Calculated properties

We ran DFT (PBEsol) on Ge substituting for N (site 2 of 4) in YScAl4N6 [Cm] (1 in 18) and found that its cell spin magnetic moment is 0.998 μ_B and its largest single-site spin moment (m_max) is 0.272 μ_B. We ran DFT (PBEsol) on a neutral vacancy on the Sn sublattice (site 3 of 3) in Ge2SiSn [P3m1] (supercell of 36 atoms) (remark: doubtful) and found that its cell spin magnetic moment is 0.377 μ_B and its largest single-site spin moment (m_max) is 0.021 μ_B.